First-principles data

crystal & case & method & remark & BE(C 1s) relative to E_vac of the surface prior to adsorption (single-line experimental calibration) [eV] \\
\hline
β-phase Ga2O3 (010) facet with a hydroxyl layer of 5.8 terminally bound and 5.8 bridge-bonded OH per nm² & C atom (in C9H17N2Zr; bonded to 3 H and N; one of 4 alike) of the adsorbed product of the step O-H* + ZrCp(NMe2)3 → O-Zr(C5H5)(NMe2)2* + HNMe2, areal coverage of 0.73 per square nanometer & r2SCAN ΔSCF on r2SCAN+rVV10 geometries & its lab check passed, but had no case like this; the product may have lower forms & 290.35 \\